Calculated properties

binary-encounter-Bethe (BEB) theory on G0W0 levels//ωB97X-D3(BJ) predicts that gaseous Sc(OMe) (name: methoxoscandium) (remark: not checked against measurements) has an electron-impact ionization rate coefficient (Maxwellian electrons, kT = 2 eV) of 2.4e-15 m³/s, an electron-impact ionization rate coefficient (Maxwellian electrons, kT = 3 eV) of 9.1e-15 m³/s, an electron-impact ionization rate coefficient (Maxwellian electrons, kT = 5 eV) of 3.2e-14 m³/s and an electron-impact ionization rate coefficient (Maxwellian electrons, kT = 10 eV) of 1e-13 m³/s.

RPBE//rev-vdW-DF2 predicts that Al(N(CH3)2)3 adsorbed on Al-terminated RuAl(100) precovered with 22.3 Ru per nm² (slab cell with a surface area of 1.61 nm²) (remark: the same calculation in rev-vdW-DF2 missed its lab check on clean surfaces; the program warned about an electronic state; the search may have missed a lower arrangement of the layer) has an adsorption energy (negative if bound) of -1.97 eV and a change in adsorption energy from the clean surface (positive if weaker) of -0.82 eV.

r²SCAN+rVV10 gives a bilayer of GaSe-type GaInS2 (S-Ga-In-S from the bottom) on SnSe2 with its upper layer shifted 5/6 of the cell's long diagonal from AbC CaaC stacking (stacking letters from the bottom up, uppercase anions and lowercase cations, common strained lattice, AbC AbbA at a shift of 1/3) (remark: not checked against measurements) an energy relative to AbC AbbA stacking of 47.86 meV per unit cell, an interlayer spacing between the facing atomic planes of 3.549 Å and an electrostatic potential step (vacuum above minus below) of -307.8 mV.

LC-ωPBE-D3(BJ)/SMD//B3LYP-D4 with no outer waters gives the aqueous conversion of [Bi(C2HO4)(H2O)6]²⁺ (dodecahedral, singlet, ligand bound by 2 carboxyl O, protonated at carboxyl O) to [Bi(C2HO4)(H2O)5]²⁺ (pentagonal bipyramidal, singlet, ligand bound by 2 carboxyl O, protonated at carboxyl O) (balanced by liquid water; ligand, in any protonation state: oxalate) (remark: not checked against measurements) a standard Gibbs energy change at 25 °C of 2.8 kJ/mol.

r²SCAN+rVV10 gives the removal of one surface atom as IrBr(g) on Br/Ir(100) with 10.2 Br atoms nm⁻² adsorbed on the originally clean surface (1.18 nm² slab cell) (remark: not checked against measurements; an upper bound) a removal energy (at the easiest site found, with any ligands taken from the surface) of 6.89 eV.

r²SCAN molecular dynamics predicts that the recoil ejection of H from the surface of pristine Si(100) in the p(2×2) buckled-dimer reconstruction after an uptake of 8.5 H atoms nm⁻² (3.702 eV primary knock-on atom H in the topmost position, 1 H–Si bond to the slab, directed along the normal toward vacuum, 1.18 nm² cell, 0 K, one simulation) has a gain in potential energy (at 2.13 fs) of 1.09 eV, a gain in potential energy (at 4.93 fs) of 2.45 eV, a gain in potential energy (at 9.1 fs) of 3.10 eV and a gain in potential energy (at 15.04 fs) of 3.37 eV.

DD-r²SCAN predicts that Mg on Si's site next to Mg on Si's site in 4H-SiC (P63mc) (on the hexagonal site of Si and the quasi-cubic site of Si, net spin 2 μB at charge 0 and 3 μB at charge -1, in a metastable form at charge -1) (remark: the spin is unsure; may be a broken-symmetry spin state; such values missed their lab check) has an emission width at 0 K (electron capture at charge 0) of 0.38 eV and an emission width at 0 K (hole capture at charge -1) of 0.35 eV.

r²SCAN with semicore states gives an O atom (bonded to 3 In at 2.05 to 2.07 Å) in amorphous multicomponent oxide with In, Ga and Zn cations in a mole ratio of 3:1:1 (sample 5, generated by quenching, no defect introduced) (remark: such values missed their lab check; a learned potential made the glass) a quadrupole coupling C_Q of ¹⁷O of 5.47 MHz.

RPBE ΔSCF on r²SCAN+rVV10 geometries gives an I atom (in I3Ti; bonded to Ti, and to Co of the surface) of reacted TiI4 (split into I3Ti (on Co and Si) and I (on Co and Si)) on Si-terminated bare CoSi₂(111) surface (outermost trilayer Si-Co-Si) (adsorbate coverage of 0.91 per nm²) (remark: not checked against measurements; other products may be lower) a core-level I 3d5/2 binding-energy shift (relative to I bonded to Ti in gaseous titanium tetraiodide, after adding the adsorbate-free surface's work function) of -1.33 eV.

harmonic transition-state theory on RPBE//rev-vdW-DF2 predicts that the reaction Al(acac)I* → AlI* + acac* on Al/Cu-terminated θ-CuAl2(101) (acac: acetylacetonate) has a log10 of the forward rate constant in s⁻¹ (200 °C) of 6.1, a log10 of the forward rate constant in s⁻¹ (300 °C) of 7.7, a log10 of the forward rate constant in s⁻¹ (400 °C) of 8.8 and a log10 of the backward rate constant in s⁻¹ (300 °C, per site at unit coverages) of 6.0.

rev-vdW-DF2 on r²SCAN+rVV10 geometries predicts that one triplet O2 molecule in amorphous phase of CaMgSi₂O₆ (lowest-energy interstitial site of one cell, centre 2.45 Å from the nearest pristine host atom, shortest nonbonded contact O···O 2.63 Å) (remark: not checked against measurements; a learned potential made the glass; the search can miss sites where the gas takes an electron or reacts) has a solution energy (from the free gas, negative if bound) of 0.05 eV.

rev-vdW-DF2 gives the reaction Co(iPr-amd)2(g) + SiH3CH3(g) → CoSi(s) + 4 CH3CCH(g) + 2 CH3CN(g) + 1/2 C2H4(g) + 8 H2(g) + N2(g) (iPr-amd: N,N'-diisopropylacetamidinate) (remark: this method missed its lab check, putting depositions too far uphill) an electronic reaction energy of 12.11 eV, a reaction free energy with each gas at 1 bar (200 °C) of 0.61 eV, a reaction free energy with each gas at 1 bar (300 °C) of -1.35 eV and a reaction free energy with each gas at 1 bar (400 °C) of -3.33 eV.

DFT-HSE06 predicts that the complex formed by N incorporated on the O sublattice and Ge incorporated on the Al sublattice (N_O–Ge_Al) in α-aluminum(III) oxide (R3̄c, no. 167) (charge +1, spin 1/2, about C1 symmetry, nucleus: Ge with 1 N at 1.85 Å and 5 O at 1.85 to 1.99 Å, part of the defect, 1.85 Å from the atom with the most spin) (remark: the isotropic part lacks core polarization) has a principal ⁷³Ge hyperfine value (smallest in size) of 18.8 MHz, a principal ⁷³Ge hyperfine value (middle in size) of 19.1 MHz and a principal ⁷³Ge hyperfine value (largest in size) of 20.0 MHz.

ωB97M-V/SMD//B3LYP-D4 with no outer waters predicts that [TeOF₃(OH)]²⁻(aq) (square-pyramidal, spin multiplicity 1) has an intrinsic atomic orbital charge on Te of 2.08 e, a mean intrinsic atomic orbital charge per F ligand of -0.77 e, an intrinsic atomic orbital charge on the hydroxide ligand of -0.62 e, an intrinsic atomic orbital charge on the oxo ligand of -1.17 e and an intrinsic atomic orbital charge on the most positive H of 0.376 e.

RPBE predicts that the Ag monomer at an A step (square microfacet) on Os(0001) has an energy at the step's foot relative to the terrace of -0.552 eV.

r²SCAN+rVV10 predicts that the band of the rock of CH3 bonded to Al (the lower in wavenumber of 2 such; one mode per cell) at the reacting site after the step AlMe2* → AlMe* + Me* (earlier: AlMe3 monomer dissociates at its bond to Me) on adsorbate-free amorphous InGaZnO₄ (1.2 nm² per periodic cell) (remark: such values missed their lab check in r2SCAN+rVV10; one small patch, and a learned potential made the glass; the product may have lower forms) has a harmonic wavenumber of 655 cm-1.

PBEsol on r²SCAN+rVV10 geometries predicts that SrZrO₃ perovskite with 2 Nb on Zr sites and 1 strontium vacancy per 8 f.u. (zero-stress geometry in P1, lowest-energy atomic arrangement found, axes chosen so that apc ≤ bpc ≤ cpc) (remark: not checked against measurements) has a mean Born effective charge of Nb along a of 7.43 e, a mean Born effective charge of Nb along b of 7.33 e, a mean Born effective charge of Nb along c of 7.37 e, a mean Born effective charge of O along a of -2.89 e, a mean Born effective charge of O along b of -2.88 e and a mean Born effective charge of O along c of -2.93 e.

HISS predicts that an O vacancy with added N near the interface of nitrided SiO2 on the polar faces of 4H-SiC (interface 1, 4H-SiC(0001) (Si face) against nitrided a-SiO₂, site 0.9 Å into the SiO₂) (remark: one site in one model; its rebonding leaves an atom further out short of a bond; not checked against measurements) has a binding energy (positive if bound) relative to a free N atom (charge +1 before and after) of 4.96 eV and a binding energy (positive if bound) relative to a free N atom (Fermi level at the VBM of 4H-SiC) of 4.16 eV.

r²SCAN+rVV10//rev-vdW-DF2 gives surface reaction SiH₃CH₃* → CH₃* + SiH₃* over Si-terminated C54-phase TiSi₂(111) pre-covered by 17.6 Ti atoms per square nanometre (slab cell with a surface area of 1.36 nm²) (remark: the same calculation in rev-vdW-DF2 missed its lab check on clean surfaces' barriers; the program warned about an electronic state; an adsorbed state may be short-lived; the barrier may be far too high, as the path may not begin at the reactant's lowest pose; the path may rise further; only an estimate, as no saddle converged; further bonds break past the saddle) a reverse activation barrier from the separately adsorbed products of 2.24 eV.

r²SCAN+rVV10 gives a (101̄0) slab in vacuum with 6 cation layers cleaved from bulk wurtzite ZnO (space group P6_3mc) (2×1 cell, bare, 1 Be_Zn per 34 Å² cell, dopants in the second cation layer) (remark: not checked against measurements) a solution energy (taking up wurtzite BeO and giving off wurtzite ZnO) of 0.430 eV per Be and a change on doping in the vacuum-level step (face near the dopants minus far face) of 0.07 eV.

CCSD(T)//ωB97X-D3(BJ) gives the gas-phase dissociation ZnMe(tBu) → Zn(tBu) + CH3 (remark: not checked against measurements) a bond dissociation energy at 0 K of 3.03 eV.

DFT-r2SCAN predicts that K incorporated on the Hf sublattice (K_Hf) in hafnium diboride (HfB₂) (P6/mmm, no. 191) has a Bader charge of K of 0.49 e, a magnetic moment of K of 0 μB, a relaxation volume of 7.5 Å³, a shortest K-B distance of 2.56 Å and a shortest K-Hf distance of 3.13 Å.

r²SCAN+rVV10 predicts that a gain peak (mostly the O-H stretch of OH bonded to Hf and Mo) in the infrared difference spectrum (after less before, reacting groups only, field normal to the surface, 20 cm-1 line width) of the step O-MoF5* + H2O → O-MoF4(OH)* + HF (earlier: MoF6 binds at O-H and loses F as HF) on (1̄11) facet of monoclinic HfO₂ hydroxylated to 2.3 terminal and 2.3 bridging OH sites per nm² (1.3 nm² per periodic cell) (remark: such values missed their lab check in r2SCAN+rVV10; other bonds also changed, which the equation doesn't show; the product may have lower forms) has a harmonic wavenumber of 3766 cm-1.

harmonic transition-state theory on optB88-vdW//rev-vdW-DF2 predicts that H elimination from AlH₃(N(CH₃)₃)* on Mo(110) precovered by 5.3 I/nm², yielding AlH₂(N(CH₃)₃)* + H* (slab cell with a surface area of 1.12 nm²) (remark: the same calculation in rev-vdW-DF2 missed its lab check on clean surfaces' barriers; it may split as it lands; may be too fast, as any rise to the separated fragments isn't counted) has a log10 of the forward rate constant in s⁻¹ (200 °C) of 10.8, a log10 of the forward rate constant in s⁻¹ (300 °C) of 11.3 and a log10 of the forward rate constant in s⁻¹ (400 °C) of 11.6.

r²SCAN+rVV10 gives Ruddlesden-Popper-type Sr₅Ti₄O₁₃ ((001) film at 0% biaxial strain, space group Ccce, the ideal Ruddlesden-Popper cell's axes a ≤ b) (remark: this method missed its lab check; functionals disagree on whether it's polar; r2SCAN+rVV10 missed a lab check of how strain shifts anatase's soft mode) a soft-mode share of the ionic permittivity along a of 0.73, a soft-mode share of the ionic permittivity along b of 0.73 and a soft-mode share of the ionic permittivity along c of 0.29.

r²SCAN on r²SCAN+rVV10 geometries gives the reaction Si-Si + HCl → Si-Cl + H-Si of one molecule with one Si-Si bond in amorphous silicon nitride with excess silicon and 13 at.% incorporated H (SiN:H, simulated as Si₅₂N₅₆H₁₆) (at one 2.43 Å bond picked for a low transition state, with the attacked Si bonded to 1 H, 2 N and 1 Si, and the leaving Si to 3 N and 1 Si at angles of 91°, 98° and 145° to the bond) (remark: the same calculation in r2SCAN+rVV10 missed its lab check on reaction energies; the glass is a bond-switching model) a reaction energy (from the free gas and the empty glass, negative if favourable) of 0.01 eV.

DFT-r2SCAN predicts that Br at an interstitial site (Brᵢ) in tantalum(III) nitride (TaN) (P6̄m2, no. 187) (kick-out configuration with Br on the N site, in equilibrium with 1 bar HBr and 1 bar H₂, provided no compound precipitates) (remark: not checked against measurements; the small cell strains the interstitial, raising its energy) has a log10 of the solubility in Br atoms per host atom (100 °C) of -172.4, a log10 of the solubility in Br atoms per host atom (400 °C) of -98.0 and a log10 of the solubility in Br atoms per host atom (800 °C) of -63.4.

rev-vdW-DF2 gives the band of the torsion of CH3 bonded to N (mixed with the skeletal bend at Hf bonded to C and three N; Hf-N stretch of N bonded to two C and Hf; the lower in wavenumber of 2 such; one mode per cell) at the reacting site after the step C-H* + Hf(NMe2)4 → C-Hf(NMe2)3* + HNMe2 on diamond C(111):H surface (one H per top-layer C) (0.9 nm² per periodic cell) (remark: the product may have lower forms; less sure, as it couples to atoms that were held) a harmonic wavenumber of 291 cm-1.

DFT-r2SCAN predicts that a Zn atom (with a share of the trapped electrons; neighbours O at 1.95, 2.02 and 2.10 Å; nearest metal In at 2.69 Å; 1.61 Å from the defect) at an O vacancy (charge 0; the missing O was bonded to 2 In and 2 Zn; nearest metals Zn at 1.6 Å, In at 1.9 Å, In at 2.4 Å, Zn at 2.6 Å and Ga at 3.3 Å) in amorphous multicomponent oxide with In, Ga and Zn cations in a mole ratio of 1:1:2 (remark: not checked against measurements; a learned potential made the glass; with the core hole its sign may differ) has an initial-state Zn 1s binding-energy shift (relative to its element's mean in the defect-free film) of 0.87 eV and an initial-state Zn 1s binding-energy shift (relative to the same atom without the defect) of 0.74 eV.

r²SCAN+rVV10 gives ZnO (wurtzite), Be content 8.33% of cation sites (ε = -1% (biaxial), (0001) film, Zn₄₄Be₄O₄₈ SQS supercell, collective wurtzite-to-wurtzite inversion via the layered-hexagonal geometry) a volume per cation site (at the transition state) of 21.68 Å³, a c/a ratio (at the transition state) of 1.607 and a theoretical band gap (at the transition state) of 1.58 eV.

DFT-HSE06 gives interstitial H in amorphous In-Sn-Zn oxide (In:Sn:Zn = 4:1:1) (remark: a learned potential made the glass; not checked against measurements; the RPA puts such levels lower in energy; some of its traps are shallow in r2SCAN, and may ionise in a larger cell) a standard deviation over samples of the transition level (+1/-1, between each charge's most stable site) of 0.10 eV.

r²SCAN with semicore states gives an O atom (bonded to 4 Zn at 1.87 to 2.27 Å) in amorphous gallium zinc oxide with an atomic Ga:Zn ratio of 1:5 (sample 6, generated by quenching, no defect introduced) (remark: such values missed their lab check; a learned potential made the glass) a quadrupole coupling C_Q of ¹⁷O of -3.11 MHz.